Simulation summary

Compound & Symmetry & Theory & Result \\
\hline
Nb2Al & #140 & mBEEF & density of states within about 0.2 eV of the Fermi level 0.648 states/eV per atom \\
CuS2Cl & #20 & vdW-DF3-opt2 & volume 22.0 Å³/atom \\